{"formula": "chlorine substituted for silicon at the (011) twin boundary in MnP-structured NiSi", "case": "solute coverage 1.51 atoms/nm²", "xc": "r²SCAN", "remark": "not checked against measurements", "segregation energy from the same sort of site in bulk NiSi (negative if bound) (most stable site) [eV]": -0.37}